Calculated properties

NaTl in Pm-3m, (110) surface, 16.3 Å film by DFT (PBE) → mean distance to the nearest neighbour 3.349 Å, distance between the film's outermost nuclei 14.88 Å, shortest distance between two atoms 3.336 Å
B1 lutetium monoselenide, (1 1 0)-oriented surface, 3.9 Å slab by DFT (PBEsol) → surface energy 1.0 J/m2
LiGaSi in F-43m by DFT (PBEsol) (remark: doubtful: differences from other cells or methods may come from unequal k-meshes, smearings or other settings) → shear modulus (Hill average) 45.32 GPa, Young's modulus (Hill average) 110.1 GPa, elastic constant C11 110.1 GPa, elastic constant C12 41.53 GPa, elastic constant C44 54.63 GPa
LaAu in Cmcm, La-site Y (Y(La)), -0.5% equibiaxial strain parallel to (001), Y doping level 25% by DFT (PBEsol) → lattice constant a 3.912 Å, lattice constant b 11.31 Å, lattice constant c 4.673 Å, mean distance from the doped site to its 7 nearest neighbours 3.114 Å, change in volume per atom -2.489 %
TiNbRu2 in P4/mmm, (1 1 0)-oriented surface, 8.7 Å slab by r2SCAN meta-GGA → density of states within about 0.2 eV of the Fermi level 0.660 states/eV per atom
PtNiGeSi in P21/m by DFT (PBEsol) (remark: doubtful: it includes the strain energy of another functional's geometry) → energy of formation -0.5 eV/atom
GaSn in I-4m2 by DFT (PBE) → lattice constant a 5.542 Å, lattice constant c 3.126 Å, density 6.516 g/cm³, mean distance to the nearest neighbour 2.879 Å, mean distance from Ga to its 6 nearest neighbours 2.962 Å
TaV4Cr in F-43m by DFT (PBE) → lattice constant a 6.989 Å
SnPb3I8 in P-3m1 by PBEsol+D3(BJ) (remark: doubtful: it includes the strain energy of another functional's geometry) → energy of formation -1.0 eV/atom
VMoCo3Ni in C2 by revPBE → net moment 0.4 μB/atom
chalcopyrite copper gallium diselenide by PBEsol+D3 → calculated widest gap near the Fermi level 0.253 eV, calculated gap between filled and empty levels 0.253 eV; vs measured: band gap 1.68 eV (chalcopyrite)
TiWRh2 in P4/mmm, (1 1 0)-oriented surface, 3.9 Å slab by rev-vdW-DF2 (remark: doubtful: it includes the strain energy of another functional's geometry) → surface energy 2.6 J/m2